Calculated properties

Q: What does rev-vdW-DF2 give for Cl adatom on a freestanding 2H-WSe2 monolayer?
A: The most stable charge with Fermi level in mid gap is -1 e.

Task: estimate the HSE06 result for vanadium on Mo's site in free-standing monolayer MoS2 (2H) under 2% biaxial tension.
Answer: most stable charge with Fermi level in mid gap -1 e, highest stable charge 0.00 e and lowest stable charge -1 e

Q: What does dielectric-dependent range-separated hybrid r2SCAN give for Si interstitial within a freestanding 2H-MoSe2 monolayer (remark: a charge is only barely stable)?
A: The most stable charge with Fermi level in mid gap is 0.00 e, the highest stable charge is 1 e and the lowest stable charge is -1 e.